Computed values

Crystal	Symmetry	Case	Method	Remark	Result
A15 trivanadium silicide	-	-3% uniaxial strain parallel to [110]	r²SCAN+D3(BJ)-ATM	-	density of states within about 0.2 eV of the Fermi energy 1.221 states/eV per atom; ΔE vs. the undeformed cell 3.364 meV atom⁻¹; uniaxial stress (tension positive) -4.567 GPa
CuIrSc$_2$	#225	+1.6% isotropic strain within the (110) plane	MGGAC	-	density of states within about 0.2 eV of the Fermi energy 0.536 states/eV per atom; avg. Fermi velocity v$_F$ 4.940 10⁵ m/s
NbPd2Al3	P4/mmm	-	PBEsol	-	density of states within about 0.2 eV of the Fermi energy 0.334 states/eV per atom; VRH shear modulus G 59.61 GPa; Hill Young's modulus E$_H$ 159.6 GPa; elastic tensor component C$_{11}$ 247.4 GPa; elastic tensor component C$_{12}$ 103.4 GPa; elastic tensor component C$_{13}$ 150.6 GPa
Ti$_2$CSi	#26	-	PBEsol	-	density of states within about 0.2 eV of the Fermi energy 0.265 states/eV per atom; VRH shear modulus G 136.6 GPa; Hill Young's modulus E$_H$ 334.7 GPa; ν$_{VRH}$ 0.225; longitudinal sound velocity v$_l$ (polycrystalline) 8.904 km s⁻¹; transverse acoustic velocity v$_T$ in polycrystalline form 5.302 km s⁻¹
Ag$_2$AuMg$_4$	#166	-	r2SCAN	-	density of states within about 0.2 eV of the Fermi energy 0.254 states/eV per atom
InAgAu$_4$	#12	-	LDA	-	density of states within about 0.2 eV of the Fermi energy 0.306 states/eV per atom
CuW$_5$	#123	-	LDA	-	density of states within about 0.2 eV of the Fermi energy 0.621 states/eV per atom
Ga$_2$Mn$_2$YC	#123	-1% uniaxial strain parallel to [100]	PBEsol	-	density of states within about 0.2 eV of the Fermi energy 0.545 states/eV per atom; spin polarization ratio near the Fermi energy -18.79 %; largest atomic spin magnetic moment 0.941 μB; ΔE vs. the undeformed cell 1.420 meV atom⁻¹; uniaxial stress (tension positive) -3.325 GPa
kotulskite (palladium monotelluride)	-	+1.2% isotropic strain within the (10-10) plane	r2SCAN	-	density of states within about 0.2 eV of the Fermi energy 0.516 states/eV per atom; avg. Fermi velocity v$_F$ 5.695 10⁵ m/s; orientationally averaged unscreened plasma frequency 5.613 eV; direction-averaged ρλ 11.11 10⁻¹⁶ Ω m²; ΔE vs. the undeformed cell 1.807 meV atom⁻¹; mean in-plane stress (negative in compression) 1.116 GPa
LaInZnSn	Pmmm	-	HISS+SOC	-	density of states within about 0.2 eV of the Fermi energy 0.393 states/eV per atom
RhCuAl2	P4/mmm	-	optPBE-vdW	-	density of states within about 0.2 eV of the Fermi energy 0.368 states/eV per atom; avg. Fermi velocity v$_F$ 7.001 10⁵ m/s
Ga$_2$Ir	#71	-	HSE06	-	density of states within about 0.2 eV of the Fermi energy 0.141 states/eV per atom; VRH shear modulus G 107.4 GPa; Hill Young's modulus E$_H$ 271.9 GPa; ν$_{VRH}$ 0.266; longitudinal sound velocity v$_l$ (polycrystalline) 5.116 km s⁻¹; transverse acoustic velocity v$_T$ in polycrystalline form 2.890 km s⁻¹
Y$_2$AsTe	#160	lattice parameters set to Sc$_2$AsTe values	PBEsol	-	density of states within about 0.2 eV of the Fermi energy 0.466 states/eV per atom; avg. Fermi velocity v$_F$ 4.198 10⁵ m/s; orientationally averaged unscreened plasma frequency 3.359 eV; Drude ħω_p (ab-plane component) 3.953 eV; c-axis Drude plasma frequency 1.609 eV; direction-averaged ρλ 20.48 10⁻¹⁶ Ω m²
YMg$_2$	#191	-	vdW-DF-cx	-	density of states within about 0.2 eV of the Fermi energy 0.791 states/eV per atom; avg. Fermi velocity v$_F$ 4.289 10⁵ m/s; orientationally averaged unscreened plasma frequency 4.380 eV; Drude ħω_p (ab-plane component) 3.874 eV; c-axis Drude plasma frequency 5.247 eV; direction-averaged ρλ 13.48 10⁻¹⁶ Ω m²
SnIrSe$_4$	#12	(100)-plane biaxial strain: +1.6%, cell clamped out of plane	r2SCAN	-	density of states within about 0.2 eV of the Fermi energy 0.645 states/eV per atom
SnTiTe$_4$	#156	(0001)-plane biaxial strain: +1.5%, cell clamped out of plane	rVV10	-	density of states within about 0.2 eV of the Fermi energy 0.683 states/eV per atom; ΔE vs. the undeformed cell 3.676 meV atom⁻¹; mean in-plane stress (negative in compression) 1.208 GPa
Ni$_2$C	#58	-	rMS-RPBEl	-	density of states within about 0.2 eV of the Fermi energy 0.239 states/eV per atom
Au$_3$B$_2$	#167	-	HISS+SOC	-	density of states within about 0.2 eV of the Fermi energy 0.218 states/eV per atom
Mg$_5$Sr	#191	lattice parameters set to SrIn$_5$ values	WC	-	density of states within about 0.2 eV of the Fermi energy 0.502 states/eV per atom
Cu$_2$Pt$_3$Ba	#191	-	HSE06	-	density of states within about 0.2 eV of the Fermi energy 0.215 states/eV per atom
CuNi$_2$Ru	#187	-1.5% uniaxial strain parallel to [1-100]	LDA	-	density of states within about 0.2 eV of the Fermi energy 1.094 states/eV per atom; avg. Fermi velocity v$_F$ 3.162 10⁵ m/s
PtIrSm	#74	lattice parameters set to LaIrPt values	r2SCAN	doubtful: the cell isn't fully relaxed	density of states within about 0.2 eV of the Fermi energy 1.716 states/eV per atom; spin polarization ratio near the Fermi energy 77.26 %; largest atomic spin magnetic moment 5.565 μB
WNb$_2$HfP$_4$	#25	-	optB86b-vdW	-	density of states within about 0.2 eV of the Fermi energy 0.349 states/eV per atom
In$_4$AuPd$_2$	#12	under +4.5% shear between [010] and [001]	HSE06	-	density of states within about 0.2 eV of the Fermi energy 0.346 states/eV per atom; ΔE vs. the undeformed cell 5.207 meV atom⁻¹; shear stress 1.548 GPa
Ge$_4$C	#160	-	AM05	-	density of states within about 0.2 eV of the Fermi energy 0.123 states/eV per atom
Os$_4$YLa	#216	-	r2SCAN	-	density of states within about 0.2 eV of the Fermi energy 1.079 states/eV per atom; orientationally averaged unscreened plasma frequency 4.257 eV; direction-averaged ρλ 10.37 10⁻¹⁶ Ω m²
HfTa$_2$Si$_6$	#21	-	TPSS	-	density of states within about 0.2 eV of the Fermi energy 0.211 states/eV per atom
Ir$_2$CaBP	#107	-	r2SCAN	-	density of states within about 0.2 eV of the Fermi energy 0.235 states/eV per atom; orientationally averaged unscreened plasma frequency 4.112 eV; Drude ħω_p (ab-plane component) 3.845 eV; c-axis Drude plasma frequency 4.599 eV; direction-averaged ρλ 19.42 10⁻¹⁶ Ω m²; resistivity–mean free path product in the basal plane 20.99 10⁻¹⁶ Ω m²
CdPt$_2$Ru	#123	-	LAK	-	density of states within about 0.2 eV of the Fermi energy 0.863 states/eV per atom; avg. Fermi velocity v$_F$ 3.531 10⁵ m/s
ordered MoGe$_{0.5}$Si$_{1.5}$	#38	-	r²SCAN+rVV10	-	density of states within about 0.2 eV of the Fermi energy 0.074 states/eV per atom
Ta$_2$Se$_5$	#65	-	r2SCAN	-	density of states within about 0.2 eV of the Fermi energy 0.567 states/eV per atom
PbSnGe$_2$Te$_6$	#149	+1% isotropic strain within the (0001) plane	rVV10	-	density of states within about 0.2 eV of the Fermi energy 0.494 states/eV per atom; ΔE vs. the undeformed cell 1.310 meV atom⁻¹; mean in-plane stress (negative in compression) 0.569 GPa